DFT (PBEsol) predicts that a cubic Co1 Ru1 Y2(110) slab (space group Fm-3m) (7.1 Å thin film) has an electron work function of 3.8 eV.